Computed values

With r²SCAN+rVV10, we obtain for GaSnHgF6 (P3) a formation energy of -2.27 eV per atom. Calculations on AgRb2P (Cmcm) with MS-PBEl yield a formation energy of -0.31 eV per atom. Calculations on In2AuPtLa (P4/nmm) with r²SCAN (remark: doubtful: it includes the strain energy of another functional's geometry) yield a formation energy of -0.80 eV per atom. Calculations on WSSe (P3m1) (P3m1 order with 20% unlike pairs) with PET-MAD-S 1.6+D3(BJ) (machine-learned potential) yield a formation energy of -0.82 eV per atom.